DFT results

* NbTiMoN₃ (Amm2), +1.6% biaxial strain in (001), no Poisson relaxation: PET-OMat-S (machine-learned potential) energy relative to the unstrained cell 12.65 meV/atom, mean in-plane stress, positive in tension 11.86 GPa
* α-silicon nitride (P31c), biaxially strained by -0.5% in the (112̄0) plane: DFT-PBEsol energy relative to the unstrained cell 0.768 meV/atom, mean in-plane stress, positive in tension -2.293 GPa
* zirconium molybdate (C2/c), biaxially strained by -1.5% in the (010) plane: vdW-DF-cx energy relative to the unstrained cell 3.268 meV/atom, mean in-plane stress, positive in tension -2.630 GPa
* ordered Cd₀.₅Zn₀.₅PS₃ (C2), biaxially strained by -1% in the (001) plane: PET-OMat-S+D3(BJ) (machine-learned potential) energy relative to the unstrained cell 1.799 meV/atom, mean in-plane stress, positive in tension -1.421 GPa
* HfTa₂Mo₃C₆ (Pm), strained +1.8% in shear between [001] and [010]: PET-OMat-S (machine-learned potential) energy relative to the unstrained cell 1.526 meV/atom, shear stress 2.413 GPa
* BaAlSiH (P3m1), biaxially strained by -0.5% in the (0001) plane: PET-MAD-S 1.6 (machine-learned potential) energy relative to the unstrained cell 0.422 meV/atom, mean in-plane stress, positive in tension -0.640 GPa
* Co₃NiSi₈ (R3̄m), uniaxial strain ∥ [112̄0]: +1%, transverse dimensions constant: PET-OMAD-S (machine-learned potential) energy relative to the unstrained cell 1.180 meV/atom, uniaxial stress, positive in tension 3.006 GPa
* Ni₂CuZn₃ (P4/mmm), biaxially strained by -2% in the (110) plane: PET-OMat-S (machine-learned potential) energy relative to the unstrained cell 6.267 meV/atom, mean in-plane stress, positive in tension -4.298 GPa
* carbon, nanosheet, in-plane uniaxial ε = +4.8%, ⊥ shortest lattice translation, other dimensions kept constant: DFT-PBEsol energy relative to the unstrained cell 61.48 meV/atom, uniaxial stress, positive in tension 15.04 N/m
* ordered CoGe₀.₂₅Si₀.₇₅ (R3), uniaxial strain ∥ [112̄0]: +2%: SevenNet-0 (machine-learned potential) energy relative to the unstrained cell 2.856 meV/atom, uniaxial stress, positive in tension 4.021 GPa
* Mo₆SnS₈ Chevrel phase, +1.6% biaxial strain in (101̄0), no Poisson relaxation: DFT-PBEsol energy relative to the unstrained cell 5.854 meV/atom, mean in-plane stress, positive in tension 3.227 GPa
* LaYTa₂O₈ (P2), uniaxial strain ∥ [001]: +0.8%: DFT-PBEsol energy relative to the unstrained cell 0.489 meV/atom, uniaxial stress, positive in tension 1.659 GPa
* ordered Hf₀.₅Zr₀.₅GeO₄ (I4̄), biaxially strained by -0.8% in the (001) plane: DFT-PBE energy relative to the unstrained cell 1.950 meV/atom, mean in-plane stress, positive in tension -3.586 GPa
* ordered Hf₀.₂₅Zr₀.₅Ti₀.₂₅O₂ (C222), biaxially strained by +3.6% in the (001) plane: PW91 energy relative to the unstrained cell 18.81 meV/atom, mean in-plane stress, positive in tension 6.079 GPa
* W₂MoO₉ (Cmmm), uniaxial strain ∥ [001]: +1.6%: DFT-PBE energy relative to the unstrained cell 5.909 meV/atom, uniaxial stress, positive in tension 7.845 GPa
* cubic aluminum nitride (F4̄3m), biaxially strained by +2% in the (111) plane: DFT (r2SCAN) energy relative to the unstrained cell 13.10 meV/atom, mean in-plane stress, positive in tension 9.719 GPa
* Pb₃S₂Se (I4/mmm), biaxially strained by -1% in the (001) plane: DFT-PBEsol energy relative to the unstrained cell 2.794 meV/atom, mean in-plane stress, positive in tension -1.665 GPa
* Ti₅CN₄ (I4/m), biaxially strained by +1.6% in the (001) plane: CHGNet 0.3.0 (machine-learned potential) energy relative to the unstrained cell 5.948 meV/atom, mean in-plane stress, positive in tension 5.922 GPa
* ordered Hf₀.₂₅Ti₀.₇₅N (Cmmm), +2% biaxial strain in (001), no Poisson relaxation: GFN1-xTB (tight binding) energy relative to the unstrained cell 12.49 meV/atom, mean in-plane stress, positive in tension 9.172 GPa
* Pb₆SSe₂Te₃ (C2/m), biaxially strained by +2.4% in the (001) plane: DFT-PBEsol energy relative to the unstrained cell 7.143 meV/atom, mean in-plane stress, positive in tension 1.554 GPa
* W₂Re (Fmmm), biaxially strained by +2% in the (001) plane: SevenNet-l3i5 (machine-learned potential) energy relative to the unstrained cell 18.84 meV/atom, mean in-plane stress, positive in tension 9.013 GPa
* Al3P2As (P3m1), -3.6% biaxial strain in the (0001) plane, other dimensions held: DFT-PBEsol energy relative to the unstrained cell 37.65 meV/atom, mean in-plane stress, positive in tension -8.391 GPa
* HfSnS2Se2, sheet, +1% uniaxial strain in its plane, at right angles to a shortest lattice vector: DFT-PBEsol energy relative to the unstrained cell 0.688 meV/atom, uniaxial stress, positive in tension 0.590 N/m
* Sn4S5Se2Te (Cm), +2.25% biaxial strain in the (001) plane: PET-MAD-S 1.6 (machine-learned potential) energy relative to the unstrained cell 7.393 meV/atom, mean in-plane stress, positive in tension 1.955 GPa